Task: estimate the DFT-HSE06 result for trigonal Cs2I6LiV (P-3m1, no. 164) (+3% strain applied along the [0001] axis).
Answer: maximum atom-resolved spin moment 1.993 Bohr magnetons